Relaxed structures from a DFT study of interstitial H near the interface of ZrO2/SiO2 on Si(001)

They can include metastable forms and reference structures, such as a clean host or a free molecule. Learned potentials proposed many of the starting structures, and made any amorphous part.

A periodic cell (H5O130Si122Zr33, charge +1), relaxed in r2SCAN:
290
Lattice="10.8885 0 0 0 10.8885 0 1.0815 -0.3679 38.1182" pbc="T T T"
O 2.854 2.721 0.147
O 8.315 8.101 0.217
Si 4.031 3.847 0.314
Si 9.453 9.262 0.315
Si 1.592 1.726 0.436
Si 1.994 7.033 0.419
Si 4.091 9.37 0.444
Si 7.197 6.962 0.53
Si 7.507 1.791 0.6
Si 9.176 3.568 0.634
Si 2.817 0.039 1.636
Si 0.234 8.135 1.583
Si 5.667 2.768 1.681
Si 8.47 0.011 1.753
Si 3.023 5.447 1.754
Si 8.302 5.372 1.827
Si 5.623 8.183 1.772
Si 0.098 2.751 1.877
Si 4.261 1.364 3.003
Si 9.775 6.779 3.033
Si 1.524 9.521 3.032
Si 1.552 4.142 3.102
Si 7.021 9.559 3.081
Si 9.778 1.285 3.225
Si 6.919 4.09 3.189
Si 4.336 6.791 3.161
Si 5.616 0.013 4.416
Si 2.918 2.721 4.408
Si 2.903 8.175 4.419
Si 8.392 8.151 4.402
Si 8.34 2.692 4.473
Si 0.204 5.473 4.474
Si 0.246 10.823 4.527
Si 5.636 5.451 4.567
Si 6.97 1.347 5.815
Si 1.596 1.357 5.823
Si 4.24 4.064 5.835
Si 9.722 4.076 5.811
Si 1.557 6.829 5.816
Si 7.047 6.821 5.839
Si 4.274 9.527 5.799
Si 9.723 9.482 5.829
Si 8.347 -0.022 7.148
Si 2.938 0.001 7.196
Si 5.624 2.712 7.173
Si 11.09 2.711 7.168
Si 8.38 5.433 7.199
Si 2.896 5.453 7.169
Si 11.08 8.141 7.198
Si 5.649 8.173 7.173
Si 9.703 1.341 8.511
Si 1.548 4.096 8.531
Si 6.987 4.064 8.534
Si 4.28 6.789 8.527
Si 1.555 9.51 8.536
Si 7.013 9.529 8.543
Si 4.301 1.362 8.562
Si 9.731 6.789 8.576
Si 5.677 0.007 9.909
Si 11.042 -0.04 9.868
Si 8.334 2.685 9.888
Si 2.939 2.763 9.88
Si 5.631 5.424 9.898
Si 11.082 5.422 9.926
Si 2.934 8.158 9.892
Si 8.352 8.158 9.918
Si 1.544 1.359 11.121
Si 9.67 4.056 11.238
Si 4.331 9.516 11.235
Si 7.012 1.341 11.328
Si 4.303 4.084 11.316
Si 1.571 6.799 11.258
Si 6.971 6.793 11.26
Si 9.691 9.519 11.307
Si 2.945 0.06 12.451
Si 11.047 2.633 12.489
Si 8.315 5.427 12.61
Si 2.947 5.49 12.649
Si 11.095 8.153 12.618
Si 8.315 -0.055 12.738
Si 5.661 2.706 12.705
Si 5.657 8.16 12.663
Si 1.52 4.015 13.77
Si 1.646 9.584 13.804
Si 4.263 1.285 13.977
Si 9.765 1.304 13.988
Si 9.714 6.781 13.953
Si 6.992 4.098 14.085
Si 4.233 6.901 14.086
Si 6.976 9.464 14.182
Si 2.615 2.486 15.125
Si 10.92 5.163 15.114
Si 0.54 0.164 15.225
Si 8.713 2.954 15.249
Si 3.261 8.748 15.273
Si 5.077 10.374 15.29
Si 5.825 5.755 15.356
Si 8.214 7.821 15.453
O 1.553 1.367 15.681
O 9.833 4.066 15.747
O 7.041 6.746 15.822
H 0.823 5.804 16.191
O 3.067 3.274 16.481
O 8.168 2.193 16.599
O 11.188 10.236 16.642
H 5.357 -0.083 16.691
O 5.065 5.423 16.769
O 2.473 8.624 16.752
O 8.923 8.094 16.929
Si 1.272 9.338 17.591
Si 2.595 3.354 18.02
O 6.51 3.646 17.957
O 10.018 5.893 18.004
Si 7.852 2.755 18.076
O 1.074 3.966 18.136
Si 5.295 4.688 18.175
Si 9.763 7.483 18.166
O 11.199 8.228 18.301
O 9.239 3.457 18.6
O 2.637 1.882 18.675
O 3.833 4.182 18.706
Si 10.509 4.494 18.679
O 1.95 10.215 18.783
O 7.376 1.581 19.064
O 5.893 5.647 19.349
Si 2.06 0.715 19.608
O 8.925 7.707 19.584
O 6.566 10.141 20.043
O 0.571 1.184 20.063
Si 7.481 0.587 20.308
O 10.744 4.797 20.252
O 9.073 0.241 20.428
Si 6.395 5.282 20.84
O 2.954 0.538 20.95
Si 10.303 0.992 21.138
O 7.84 4.62 21.112
H 11.327 8.252 21.059
Si 9.153 7.983 21.153
O 10.557 8.828 21.29
Zr 5.974 8.885 21.416
O 5.322 4.252 21.521
O 6.437 6.761 21.548
O 7.093 1.21 21.744
O 3.227 5.789 21.743
O 10.018 2.401 21.948
Zr 9.735 4.465 21.855
O 4.115 8.271 21.89
O 7.975 8.728 22.021
O 9.355 6.652 22.09
O 2.926 3.157 22.226
O 1.536 7.734 22.229
Si 3.923 4.419 22.268
Si 3.02 7.222 22.447
O 10.733 0.138 22.464
O 5.271 10.39 22.685
Zr 3.233 1.061 22.833
O 11.313 4.826 23.192
Zr 0.693 9.289 23.31
Zr 7.621 6.673 23.398
O 2.523 9.975 23.423
Zr 6.594 0.895 23.655
O 1.562 1.784 23.695
O 4.931 2.031 23.726
O 3.862 4.652 23.917
O 6.489 5.074 23.912
O 8.879 4.907 23.994
Zr 10.412 1.539 24.094
O 8.415 2.033 24.104
O 3.35 7.26 24.108
O 5.904 7.688 24.072
Zr 1.866 3.819 24.202
Zr 4.443 9.248 24.279
Zr 10.445 6.025 24.836
O 11.48 7.856 24.781
O 8.763 7.493 24.855
O 10.718 10.612 24.9
O 6.274 10.166 24.981
Zr 7.527 3.663 25.144
Zr 5.049 5.982 25.079
O 3.75 0.329 25.183
O 11.014 3.101 25.327
O 1.414 5.484 25.538
O 6.612 1.7 25.682
Zr 4.57 2.234 25.894
O 2.718 3.012 25.944
O 5.607 4.055 26.025
Zr 2.157 7.309 26.163
O 3.752 8.758 26.169
O 6.731 6.296 26.42
O 3.779 6.037 26.629
O 8.618 9.791 26.624
O 9.811 6.019 26.708
Zr 6.816 -0.212 26.898
Zr 8.322 7.618 26.892
O 1.505 0.798 27.03
O 8.028 3.771 27.039
O 1.316 9.131 27.027
Zr 10.53 10.417 26.98
O 9.949 1.481 27.145
Zr 3.054 10.469 27.07
Zr 0.959 2.746 27.257
O 4.754 0.862 27.487
O 6.514 8.832 27.705
Zr 6.531 4.925 28.021
O 10.007 7.989 28.133
O 1.894 6.848 28.201
O 7.317 1.136 28.343
O 10.429 3.953 28.326
O 2.304 3.734 28.436
O 4.947 3.632 28.532
Zr 8.934 2.503 28.58
Zr 3.383 5.457 28.65
O 8.047 6.219 28.671
Zr 9.985 5.894 28.91
O 5.235 6.378 28.991
O 2.838 9.671 29.033
O 10.639 10.356 29.06
Zr 0.873 8.532 29.167
Zr 5.642 1.873 29.388
O 0.872 1.901 29.529
O 7.329 3.486 29.565
Zr 5.801 8.326 29.568
O 5.45 10.506 29.846
O 3.739 1.51 30.031
O 11.068 6.98 30.285
Zr 2.343 2.96 30.381
O 9.257 1.874 30.478
O 2.879 5.103 30.522
O 7.411 8.199 30.573
Zr 3.634 10.364 30.716
Zr 10.905 0.503 30.809
O 9.573 4.674 30.912
O 4.453 8.483 31.09
O 0.974 9.393 31.076
O 5.856 2.524 31.426
Zr 7.937 3.268 31.609
O 1.965 0.906 31.792
O 1.059 3.696 31.869
Si 7.716 8.417 32.149
O 3.526 3.396 32.243
Si 10.587 4.527 32.156
O 7.078 4.969 32.257
O 9.184 7.875 32.416
Zr 11.182 7.92 32.381
O 9.876 0.084 32.491
O 2.433 7.23 32.457
O 7.452 9.967 32.499
Si 4.847 2.614 32.71
Zr 2.537 5.195 32.68
O 7.81 1.715 32.827
O 11.236 5.847 32.808
O 3.196 9.859 32.895
O 6.518 7.604 32.974
Si 8.397 0.25 33.134
O 4.276 1.125 33.06
Si 2.755 0.504 33.185
O 4.742 5.95 33.177
Zr 4.084 7.981 33.212
O 9.756 3.624 33.26
Si 6.389 5.951 33.309
O 5.45 3.323 34.045
O 11.197 8.751 34.171
O 1.925 0.799 34.498
O 2.418 5.215 34.631
O 8.246 0.068 34.749
O 7.2 5.831 34.712
Si 9.982 3.45 34.929
O 3.401 7.614 35.043
O 11.508 2.895 35.257
O 8.785 2.513 35.435
O 9.249 7.476 35.446
O 3.485 2.553 35.508
O 9.645 4.923 35.486
Si 1.955 1.967 35.641
Si 5.113 2.806 35.58
Si 10.738 8.153 35.601
O 6.196 1.575 35.716
Si 8.489 6.063 35.691
Si 2.42 6.454 35.677
Si 7.808 1.25 35.767
O 11.804 6.986 35.941
O 5.436 3.809 36.823
O 10.797 9.231 36.834
O 1.864 1.269 37.096
O 2.845 5.871 37.126
O 7.861 5.988 37.181
O 8.161 0.789 37.259
H 5.82 9.57 37.347
H 10.733 3.614 37.415
O 4.091 7.864 38.081

A periodic cell (H5O130Si122Zr33, net moment 1 μB), relaxed in r2SCAN:
290
Lattice="10.8885 0 0 0 10.8885 0 1.0815 -0.3679 38.1182" pbc="T T T"
O 2.862 2.715 0.164
O 8.322 8.097 0.228
Si 4.04 3.841 0.306
Si 9.463 9.254 0.3
Si 1.599 1.718 0.435
Si 2.004 7.025 0.404
Si 4.103 9.365 0.438
Si 7.204 6.954 0.522
Si 7.517 1.783 0.591
Si 9.188 3.561 0.627
Si 2.829 0.033 1.631
Si 0.245 8.128 1.57
Si 8.484 0.005 1.743
Si 5.679 2.764 1.673
Si 3.034 5.443 1.746
Si 8.312 5.366 1.82
Si 5.634 8.177 1.766
Si 0.107 2.745 1.875
Si 4.274 1.358 2.995
Si 9.787 6.774 3.022
Si 1.534 9.513 3.022
Si 1.565 4.138 3.094
Si 7.034 9.555 3.071
Si 9.788 1.278 3.219
Si 6.93 4.084 3.182
Si 4.345 6.785 3.153
Si 5.629 0.008 4.407
Si 2.931 2.716 4.398
Si 8.405 8.146 4.392
Si 2.914 8.17 4.411
Si 8.351 2.687 4.465
Si 0.216 5.469 4.464
Si 0.259 10.816 4.517
Si 5.647 5.447 4.558
Si 6.982 1.342 5.806
Si 1.609 1.351 5.812
Si 4.253 4.059 5.825
Si 9.736 4.071 5.8
Si 1.569 6.824 5.806
Si 7.06 6.816 5.829
Si 4.287 9.522 5.788
Si 9.736 9.476 5.819
Si 8.361 -0.027 7.138
Si 2.952 -0.004 7.185
Si 0.215 2.706 7.157
Si 5.637 2.708 7.163
Si 2.909 5.448 7.159
Si 8.393 5.428 7.188
Si 0.205 8.136 7.188
Si 5.662 8.169 7.162
Si 9.717 1.336 8.499
Si 1.561 4.092 8.52
Si 7.001 4.059 8.524
Si 4.295 6.784 8.515
Si 1.569 9.505 8.524
Si 7.027 9.524 8.532
Si 4.314 1.358 8.55
Si 9.744 6.784 8.564
Si 5.692 0.003 9.896
Si 11.056 -0.045 9.855
Si 8.348 2.68 9.877
Si 2.954 2.76 9.867
Si 5.647 5.42 9.887
Si 11.094 5.417 9.915
Si 2.949 8.153 9.88
Si 8.366 8.152 9.906
Si 1.56 1.355 11.104
Si 9.682 4.053 11.228
Si 1.585 6.793 11.244
Si 4.349 9.511 11.221
Si 7.025 1.337 11.316
Si 4.318 4.08 11.303
Si 6.986 6.787 11.25
Si 9.706 9.513 11.293
Si 2.963 0.057 12.432
Si 11.063 2.628 12.471
Si 8.326 5.421 12.606
Si 2.963 5.487 12.635
Si 11.11 8.148 12.602
Si 8.329 -0.061 12.722
Si 5.676 2.704 12.695
Si 5.674 8.156 12.652
Si 1.539 4.008 13.751
Si 1.663 9.582 13.781
Si 9.732 6.778 13.94
Si 4.277 1.28 13.962
Si 9.778 1.3 13.965
Si 7 4.095 14.084
Si 4.247 6.899 14.072
Si 6.996 9.458 14.171
Si 2.63 2.482 15.114
Si 10.942 5.159 15.096
Si 0.551 0.159 15.2
Si 8.728 2.944 15.233
Si 3.276 8.75 15.254
Si 5.095 10.372 15.273
Si 5.829 5.755 15.357
Si 8.236 7.815 15.448
O 1.564 1.361 15.653
O 9.853 4.059 15.708
O 7.057 6.742 15.792
H 0.857 5.797 16.162
O 3.086 3.269 16.462
O 8.199 2.178 16.58
O 11.191 10.219 16.601
H 5.374 -0.083 16.673
O 2.488 8.632 16.723
O 5.062 5.458 16.769
O 8.941 8.078 16.918
Si 1.28 9.336 17.568
O 6.559 3.695 17.86
Si 2.621 3.349 18.01
O 10.058 5.875 17.95
Si 7.876 2.776 18.05
O 1.108 3.977 18.116
Si 5.328 4.7 18.167
Si 9.791 7.457 18.153
O 11.225 8.209 18.258
O 2.634 1.874 18.648
O 9.271 3.459 18.561
O 3.873 4.159 18.684
Si 10.54 4.493 18.671
O 1.939 10.228 18.745
O 7.362 1.641 19.049
O 5.923 5.634 19.348
Si 2.033 0.722 19.591
O 8.978 7.646 19.572
O 11.424 1.191 20.012
O 6.564 10.223 20.058
O 10.758 4.799 20.237
Si 7.457 0.664 20.319
O 9.043 0.302 20.438
O 2.895 0.54 20.936
Si 6.404 5.312 20.86
H 11.4 8.239 21.048
Si 10.302 1.007 21.133
O 7.858 4.655 21.121
Si 9.22 7.941 21.143
O 10.615 8.812 21.233
O 5.339 4.259 21.524
Zr 6.03 9.002 21.494
O 6.432 6.781 21.57
O 7.038 1.338 21.719
O 3.289 5.825 21.758
O 10.043 2.415 21.947
Zr 9.754 4.475 21.864
O 8.067 8.682 22.002
O 9.436 6.632 22.108
O 4.167 8.327 22.137
O 2.939 3.17 22.212
O 1.573 7.735 22.241
Si 3.941 4.426 22.28
O 10.73 0.136 22.444
Si 3.05 7.227 22.514
O 5.003 10.591 22.695
Zr 3.258 1.048 22.818
O 11.334 4.822 23.195
Zr 0.667 9.276 23.306
Zr 7.62 6.67 23.38
O 2.45 9.995 23.479
Zr 6.559 0.871 23.606
O 1.555 1.796 23.704
O 4.905 2.082 23.777
O 3.864 4.65 23.929
O 6.497 5.067 23.931
O 8.884 4.883 23.98
Zr 10.416 1.534 24.087
O 8.42 2.015 24.094
O 5.921 7.658 24.135
Zr 1.878 3.801 24.205
O 3.324 7.218 24.181
Zr 4.418 9.251 24.259
Zr 10.443 5.999 24.839
O 11.467 7.832 24.783
O 8.757 7.464 24.864
O 10.691 10.602 24.895
O 6.225 10.141 24.954
Zr 7.523 3.626 25.125
Zr 5.058 5.979 25.1
O 3.717 0.338 25.214
O 10.998 3.106 25.333
O 1.402 5.466 25.563
O 6.61 1.664 25.672
Zr 4.563 2.226 25.878
O 2.706 3.011 25.968
O 5.615 4.042 26.048
Zr 2.148 7.299 26.159
O 3.724 8.758 26.168
O 6.719 6.29 26.461
O 8.603 9.769 26.614
O 3.778 6.028 26.656
O 9.796 5.999 26.717
Zr 6.799 -0.221 26.857
Zr 8.31 7.599 26.887
O 1.479 0.792 27.042
O 8.018 3.742 27.035
O 1.294 9.122 27.031
Zr 10.515 10.404 26.965
O 9.934 1.468 27.137
Zr 3.044 10.469 27.056
Zr 0.946 2.743 27.241
O 4.753 0.846 27.5
O 6.496 8.829 27.706
Zr 6.519 4.898 28.02
O 9.993 7.972 28.139
O 1.879 6.837 28.215
O 7.304 1.105 28.338
O 10.412 3.93 28.337
O 2.278 3.733 28.451
Zr 8.914 2.478 28.561
O 4.927 3.62 28.556
Zr 3.373 5.45 28.649
O 8.042 6.185 28.691
Zr 9.976 5.877 28.899
O 5.226 6.364 29.012
O 2.826 9.648 29.034
O 10.621 10.343 29.061
Zr 0.861 8.519 29.157
Zr 5.627 1.841 29.371
O 0.864 1.885 29.551
O 7.313 3.454 29.566
Zr 5.795 8.313 29.556
O 5.433 10.488 29.865
O 3.724 1.488 30.039
O 11.051 6.972 30.296
Zr 2.341 2.945 30.378
O 9.239 1.852 30.477
O 2.873 5.092 30.538
O 7.407 8.195 30.57
Zr 3.611 10.342 30.709
Zr 10.892 0.488 30.799
O 9.562 4.646 30.928
O 4.446 8.461 31.097
O 0.973 9.378 31.075
O 5.851 2.492 31.43
Zr 7.927 3.239 31.591
O 1.96 0.884 31.806
O 1.058 3.677 31.879
Si 7.709 8.407 32.143
Si 10.583 4.504 32.163
O 3.523 3.377 32.253
O 7.079 4.945 32.263
O 9.175 7.866 32.426
Zr 11.174 7.897 32.355
O 9.872 0.068 32.499
O 2.424 7.212 32.46
O 7.442 9.954 32.51
Si 4.843 2.592 32.709
Zr 2.528 5.176 32.667
O 7.809 1.705 32.846
O 11.228 5.828 32.814
O 3.197 9.84 32.91
O 6.516 7.587 32.971
Si 8.394 0.236 33.134
O 4.271 1.113 33.093
Si 2.753 0.485 33.191
O 4.742 5.931 33.181
Zr 4.083 7.963 33.188
O 9.765 3.601 33.278
Si 6.389 5.935 33.302
O 5.449 3.307 34.047
O 11.205 8.726 34.163
O 1.927 0.782 34.512
O 2.415 5.196 34.632
O 7.202 5.819 34.711
O 8.247 0.051 34.755
Si 9.986 3.434 34.934
O 3.407 7.602 35.042
O 11.51 2.879 35.28
O 3.487 2.54 35.531
O 8.793 2.499 35.461
O 9.646 4.904 35.503
O 9.256 7.46 35.455
Si 1.958 1.952 35.643
Si 5.115 2.793 35.575
Si 10.75 8.135 35.587
O 6.199 1.565 35.731
Si 8.492 6.048 35.683
Si 2.428 6.441 35.663
Si 7.811 1.235 35.765
O 11.814 6.975 35.959
O 5.44 3.799 36.821
O 10.801 9.22 36.825
O 1.869 1.255 37.105
O 2.858 5.86 37.12
O 7.862 5.982 37.18
O 8.159 0.768 37.263
H 5.834 9.565 37.343
H 10.758 3.617 37.418
O 4.103 7.859 38.082

A periodic cell (H5O130Si122Zr33, charge -1), relaxed in r2SCAN:
290
Lattice="10.8885 0 0 0 10.8885 0 1.0815 -0.3679 38.1182" pbc="T T T"
O 2.854 2.727 0.171
O 8.314 8.108 0.232
Si 4.033 3.854 0.313
Si 9.457 9.265 0.306
Si 1.593 1.729 0.449
Si 1.999 7.04 0.413
Si 7.197 6.966 0.532
Si 4.101 9.376 0.454
Si 7.509 1.794 0.603
Si 9.182 3.572 0.642
Si 2.826 0.047 1.646
Si 0.241 8.144 1.579
Si 5.673 2.78 1.684
Si 8.481 0.017 1.753
Si 8.307 5.38 1.832
Si 3.029 5.457 1.755
Si 5.632 8.189 1.781
Si 0.103 2.758 1.888
Si 4.27 1.376 3.009
Si 9.782 6.791 3.034
Si 1.528 9.529 3.034
Si 1.561 4.153 3.107
Si 7.032 9.569 3.086
Si 9.784 1.291 3.232
Si 6.924 4.101 3.195
Si 4.34 6.8 3.167
Si 5.627 0.026 4.418
Si 2.928 2.735 4.41
Si 2.91 8.188 4.42
Si 8.403 8.163 4.405
Si 8.347 2.704 4.472
Si 0.214 5.487 4.475
Si 0.257 10.833 4.529
Si 5.644 5.465 4.57
Si 1.607 1.369 5.825
Si 6.981 1.362 5.817
Si 4.25 4.077 5.839
Si 9.731 4.088 5.81
Si 1.567 6.844 5.818
Si 7.057 6.834 5.842
Si 4.283 9.541 5.798
Si 9.735 9.495 5.832
Si 8.361 -0.004 7.145
Si 2.951 0.015 7.193
Si 0.213 2.726 7.163
Si 5.637 2.728 7.171
Si 8.393 5.447 7.196
Si 2.909 5.47 7.166
Si 0.205 8.157 7.197
Si 5.66 8.19 7.169
Si 9.714 1.361 8.509
Si 1.559 4.114 8.525
Si 6.999 4.08 8.533
Si 4.292 6.808 8.525
Si 1.57 9.526 8.535
Si 7.026 9.546 8.537
Si 4.313 1.378 8.558
Si 9.743 6.806 8.572
Si 5.693 0.024 9.899
Si 11.055 -0.02 9.859
Si 8.348 2.706 9.885
Si 2.954 2.785 9.866
Si 5.647 5.445 9.892
Si 11.095 5.44 9.917
Si 2.95 8.177 9.889
Si 8.366 8.177 9.907
Si 1.56 1.382 11.105
Si 9.683 4.083 11.234
Si 4.354 9.533 11.23
Si 7.025 1.359 11.321
Si 4.317 4.104 11.305
Si 1.584 6.816 11.252
Si 6.989 6.815 11.254
Si 9.704 9.538 11.297
Si 2.967 0.087 12.427
Si 11.064 2.656 12.469
Si 2.966 5.511 12.638
Si 8.335 5.461 12.608
Si 11.107 8.174 12.606
Si 8.328 -0.038 12.727
Si 5.676 2.731 12.692
Si 5.681 8.18 12.661
Si 1.535 4.037 13.754
Si 1.667 9.609 13.77
Si 4.275 1.311 13.963
Si 9.779 1.329 13.962
Si 9.73 6.818 13.964
Si 7.007 4.126 14.07
Si 4.253 6.919 14.079
Si 7.001 9.48 14.187
Si 2.622 2.506 15.114
Si 10.944 5.191 15.102
Si 0.55 0.179 15.188
Si 8.73 2.981 15.223
Si 3.279 8.776 15.244
Si 5.093 10.4 15.268
Si 5.84 5.77 15.36
Si 8.237 7.847 15.495
O 1.562 1.379 15.651
O 9.852 4.092 15.711
O 7.056 6.766 15.81
H 0.851 5.825 16.177
O 3.065 3.295 16.465
O 8.184 2.223 16.564
O 11.18 10.229 16.581
H 5.365 -0.057 16.67
O 2.488 8.653 16.71
O 5.089 5.427 16.767
O 8.911 8.111 16.98
Si 1.276 9.358 17.552
O 6.511 3.632 17.941
Si 2.588 3.379 18.01
O 10.025 5.915 17.985
Si 7.872 2.765 18.057
O 1.077 4.011 18.106
Si 5.311 4.689 18.183
Si 9.787 7.503 18.214
O 11.239 8.226 18.247
O 9.249 3.488 18.569
O 2.6 1.91 18.653
O 3.837 4.194 18.686
Si 10.515 4.526 18.684
O 1.937 10.265 18.713
O 7.44 1.55 18.999
O 5.906 5.636 19.351
Si 2 0.745 19.585
O 9.044 7.723 19.66
O 11.377 1.199 19.981
O 6.572 10.189 20.085
O 10.764 4.826 20.245
Si 7.454 0.648 20.326
O 9.026 0.272 20.538
O 2.852 0.552 20.927
Si 6.39 5.301 20.862
Si 10.3 1.025 21.149
O 7.856 4.668 21.105
Si 9.29 7.994 21.25
H 1.196 7.491 21.379
O 5.362 4.198 21.514
O 10.609 8.834 21.49
O 6.377 6.757 21.587
Zr 6.048 9.026 21.561
O 6.966 1.392 21.665
O 3.352 5.766 21.714
O 10.017 2.44 21.939
Zr 9.74 4.483 21.87
O 4.159 8.302 22.077
O 8.02 8.606 22.088
O 2.926 3.137 22.194
O 9.434 6.612 22.159
Si 3.965 4.354 22.274
O 1.602 7.553 22.253
O 10.808 0.227 22.468
Si 3.158 7.142 22.506
O 4.965 10.563 22.669
Zr 3.236 1.015 22.826
O 11.335 4.809 23.198
Zr 11.469 9.294 23.307
Zr 7.603 6.657 23.368
O 2.423 9.919 23.416
Zr 6.574 0.867 23.562
O 1.561 1.794 23.756
O 4.86 2.064 23.783
O 3.859 4.628 23.915
O 6.472 5.05 23.935
O 8.864 4.837 23.972
Zr 10.409 1.538 24.108
O 8.419 1.957 24.089
O 5.887 7.652 24.126
Zr 1.879 3.785 24.216
O 3.311 7.184 24.154
Zr 4.373 9.252 24.269
O 11.446 7.793 24.744
Zr 10.412 5.964 24.836
O 8.725 7.426 24.881
O 10.651 10.573 24.885
O 6.139 10.141 24.978
Zr 7.475 3.579 25.092
Zr 5.048 5.964 25.113
O 3.637 0.308 25.187
O 10.975 3.12 25.345
O 1.379 5.451 25.571
O 6.577 1.65 25.674
Zr 4.528 2.19 25.841
O 2.677 3.016 26.004
O 5.575 4.03 26.058
Zr 2.102 7.279 26.161
O 3.668 8.732 26.16
O 6.676 6.291 26.475
O 8.567 9.747 26.607
O 3.742 6.023 26.656
O 9.787 5.993 26.731
Zr 6.749 -0.23 26.847
Zr 8.28 7.584 26.891
O 1.435 0.781 27.045
O 7.976 3.72 27.022
O 1.241 9.106 27.024
Zr 10.467 10.39 26.967
Zr 3.001 10.46 27.042
O 9.896 1.457 27.115
Zr 0.923 2.741 27.244
O 4.719 0.806 27.49
O 6.465 8.816 27.717
Zr 6.488 4.873 28.008
O 1.841 6.828 28.217
O 9.954 7.966 28.156
O 7.266 1.092 28.346
O 10.374 3.913 28.344
Zr 8.869 2.465 28.536
O 2.234 3.743 28.471
O 4.886 3.624 28.589
Zr 3.351 5.448 28.651
O 8.015 6.161 28.691
Zr 9.949 5.865 28.899
O 5.199 6.36 29.016
O 2.787 9.632 29.026
O 10.584 10.34 29.063
Zr 11.713 8.51 29.154
Zr 5.589 1.826 29.363
O 0.849 1.876 29.561
O 7.284 3.446 29.563
Zr 5.77 8.303 29.557
O 5.394 10.477 29.875
O 3.69 1.474 30.04
O 11.023 6.966 30.305
Zr 2.322 2.945 30.382
O 9.213 1.848 30.466
O 2.853 5.099 30.55
O 7.385 8.197 30.574
Zr 3.567 10.327 30.702
Zr 10.863 0.49 30.794
O 9.54 4.638 30.942
O 4.413 8.45 31.101
O 0.953 9.376 31.074
O 5.827 2.48 31.43
Zr 7.904 3.232 31.577
O 1.936 0.878 31.817
O 1.04 3.674 31.886
Si 7.691 8.408 32.145
Si 10.563 4.498 32.173
O 3.507 3.376 32.258
O 7.061 4.937 32.27
O 9.156 7.868 32.432
Zr 11.155 7.893 32.352
O 9.852 0.072 32.505
O 2.402 7.209 32.471
O 7.424 9.954 32.523
Si 4.826 2.588 32.712
Zr 2.509 5.173 32.67
O 7.791 1.707 32.849
O 11.208 5.824 32.822
O 3.178 9.838 32.916
O 6.499 7.584 32.974
Si 8.376 0.239 33.14
O 4.251 1.114 33.11
Si 2.734 0.482 33.197
O 4.727 5.929 33.19
Zr 4.067 7.961 33.186
O 9.756 3.596 33.295
Si 6.374 5.931 33.307
O 5.434 3.304 34.051
O 11.189 8.725 34.164
O 1.914 0.781 34.524
O 2.402 5.2 34.641
O 7.191 5.821 34.717
O 8.23 0.058 34.764
Si 9.974 3.436 34.946
O 3.394 7.608 35.046
O 11.497 2.879 35.296
O 3.474 2.544 35.542
O 8.78 2.503 35.475
O 9.633 4.907 35.516
O 9.244 7.464 35.462
Si 5.102 2.797 35.581
Si 10.738 8.139 35.59
O 6.185 1.57 35.744
Si 1.947 1.952 35.654
Si 8.479 6.052 35.692
Si 2.417 6.448 35.668
Si 7.797 1.24 35.778
O 11.802 6.98 35.965
O 5.428 3.807 36.825
O 10.791 9.226 36.827
O 1.862 1.257 37.119
O 2.851 5.875 37.128
O 7.85 5.992 37.19
O 8.148 0.775 37.276
H 10.75 3.629 37.432
H 5.833 9.576 37.36
O 4.102 7.872 38.091
